First-principles data

crystal & space group & theory & remark & result & lab value \\
\hline
PtSnY & P-62m, no. 189 & the RPA on formation and cohesion (on PBEsol's orbitals) & from white Sn & formation energy by the RPA -1.21 eV per atom & - \\
Fe3O8V2 & P1, no. 1 & r²SCAN+U & - & formation energy -1.98 eV per atom & - \\
F4Li2Pd & P21/c, no. 14 & r²SCAN & - & magnetic moment 0.00 μB per atom & - \\
Cl6Cs2NaSb double perovskite & Fm-3m, no. 225 & r²SCAN+rVV10 & - & magnetic moment 0.00 μB per atom & - \\
hexagonal yttrium orthoaluminate & - & HSE06 & - & computed least direct gap 5.63 eV & - \\
CsTiCl3 & P-6m2 & PBE & - & formation energy -1.75 eV per atom & CsTiCl3 (P63/mmc): formation enthalpy = -245.7 kcal/mol \\
CsCl-type thallium bromide & Pm-3m, no. 221 & r²SCAN & - & electronic permittivity by r2SCAN 5.67 & electronic permittivity = 5.4 (from n squared) \\
ScRu2In & Fm-3m & r²SCAN & - & magnetic moment 0.10 μB per atom & - \\
(C4H8O2)(C2Cl2) & C2/m & r²SCAN+D4 & - & magnetic moment 0.00 μB per atom & - \\
Nd3CNCl2 & Cm & r²SCAN+rVV10 & - & bulk modulus 47 GPa & - \\
CuF7NaTi & C2/c, no. 15 & a learned potential, which relaxed it where DFT didn't & - & volume, as a learned potential alone relaxes it 14.75 Å³ per atom; formation energy, as a learned potential alone relaxes it -2.909 eV per atom; energy above rivals, as a learned potential alone relaxes it 42 meV per atom & - \\
Mg2V3O6 & C2/m & r²SCAN+rVV10 & - & formation energy -2.72 eV per atom & - \\
Ca4PtO6 & R-3c & r²SCAN & - & formation energy -2.58 eV per atom & - \\
Be2VN3 & Cmc21 & r²SCAN & - & formation energy -1.09 eV per atom & - \\
La2GeAs & I41/amd & r²SCAN & - & formation energy -1.27 eV per atom & - \\
BaO & P63/mmc & PBE & - & magnetic moment 0.00 μB per atom & - \\